First-principles data

formula & symmetry & system & functional & surface energy per unit area [J/m²] \\
\hline
LaPdAl2 & Cmcm & (010) surface, ending in La over 2 Al & r²SCAN & 1.03 \\
N4Ti6Zn & Cmcm & (010) slab, terminated by 2 Ti over Zn & r²SCAN & 2.64 \\
Cl3NNd2 & Pbcn & (010) slab, terminated by 0.5 Cl (out of NCl) over Nd, Cl, NCl0.5 (out of NCl) and Cl & r²SCAN & 0.43 \\
HfOS & P213 & (110) surface, ending in S over HfOS & r²SCAN & 1.01 \\
CuCrS2 & R3m & (11-20) surface, ending in CuCrS2 over CuCrS2 & r²SCAN & 0.76 \\
YbRh2Si2 & I4/mmm & (101) surface, ending in half a plane of Yb over Rh & r²SCAN & 1.96 \\
CuIn2PS2 & I-4m2 & (116) slab, terminated by InS over CuP & r²SCAN & 0.57 \\
AuLaSn & P63mc & (10-10) slab, terminated by AuSn over 2 La & r²SCAN & 1.18 \\
NiP2Zr2 & P63/mmc & (10-10) slab, terminated by P (out of Zr2P) over 2 Zr (out of Zr2P) and Ni2P2 & r²SCAN & 1.93 \\
La3InTe6 & Cmc21 & (110) surface, ending in Te over LaTe & r2SCAN+rVV10 & 0.56 \\
PdSiTi & Pnma & (001) slab, terminated by Pd over Si & r²SCAN & 2.24 \\
O6Ti2V & P42/mnm & (101) slab, terminated by half a layer of V over O & r2SCAN+U & 1.15 \\